DFT results

Within GGA-PBEsol, tetragonal ordered K0.5Na0.5MgBi (space group P4mm) is found to have a ΔH_f of -0.45 eV atom⁻¹.